Computed values

[r²SCAN+SOC] In2 Ru8 Sc5 Ti1 (P2/m, No. 10): average DOS within approximately ±0.4 eV of the Fermi level = 0.766 states/eV per atom
[PBEsol] C2 Ga1 W3 (P6₃/mmc, No. 194): average DOS within approximately ±0.4 eV of the Fermi level = 0.586 states/eV per atom
[v2-sregTM] As1 Co2 Ni9 (P4/mmm, No. 123), -1.6% (001) biaxial strain: average DOS within approximately ±0.4 eV of the Fermi level = 1.044 states/eV per atom, spin polarization ratio near the Fermi energy = -60.36 %, maximum atom-resolved spin moment = 1.868 μB
[PBEsol] In1 Pb2 Pd9 (P3̄m1, No. 164): average DOS within approximately ±0.4 eV of the Fermi level = 0.656 states/eV per atom
[r²SCAN] Cr1 Pt1 (Pmma, No. 51), -1% (001) biaxial strain: average DOS within approximately ±0.4 eV of the Fermi level = 0.993 states/eV per atom, maximum atom-resolved spin moment = 3.090 μB, strain energy = 2.926 meV per atom, mean in-plane stress (negative in compression) = -3.392 GPa [experiment: unstrained Cr1 Pt1 (CuAuI type, P4/mmm): ordered moment = 2.24 μB (for Cr, 300 K, atomically ordered)]
[r²SCAN] Mg7CuO8 (R-3m), at 10 GPa: average DOS within approximately ±0.4 eV of the Fermi level = 0.160 states/eV per atom, spin polarization ratio near the Fermi energy = -99.98 %, maximum atom-resolved spin moment = 0.650 μB
[PBEsol] Mo6 Nb5 Ta1 (Immm, No. 71): average DOS within approximately ±0.4 eV of the Fermi level = 0.672 states/eV per atom
[PBEsol] Fe3 Pd4 Ru1 Sc8 (I4/mmm, No. 139), under 3 GPa pressure: average DOS within approximately ±0.4 eV of the Fermi level = 0.437 states/eV per atom
[LDA (VWN)] La1 Lu2 O4 (Cmcm, No. 63): average DOS within approximately ±0.4 eV of the Fermi level = 0.264 states/eV per atom
[vdW-DF-cx] Hf2 Nb1 S8 Zr1 (P3m1, No. 156): average DOS within approximately ±0.4 eV of the Fermi level = 0.236 states/eV per atom
[r²SCAN] Fe1 Mn3 Ni6 Pd2 (Pmm2, No. 25): average DOS within approximately ±0.4 eV of the Fermi level = 0.530 states/eV per atom, spin polarization ratio near the Fermi energy = -39.36 %, maximum atom-resolved spin moment = 3.866 μB
[MS2] Cr3Mo3Si2 (R-3), at 2.5 GPa: average DOS within approximately ±0.4 eV of the Fermi level = 0.590 states/eV per atom